Calculated properties

CuSH [P2_1, no. 4] by r²SCAN+rVV10 => E_f -0.2 eV/atom
Th4Sb2AsP [P2/m, no. 10] by r²SCAN+rVV10 => real part of the relative permittivity at 633 nm 4.7, imaginary part of the relative permittivity at 633 nm 6.1
TlBi2Cl7 [P-1] by r²SCAN+rVV10 shifted to the HSE06 gap => zero-frequency electronic refractive index 2.12, optical dielectric constant 4.48, RI at 589 nm 2.20, birefringence in the long-wavelength limit 0.033, double refraction for 589 nm light 0.036, Abbe coefficient 19
PmZnSbO [P4/nmm] by r2SCAN meta-GGA => energy offset between the first and second valence bands 0.00 eV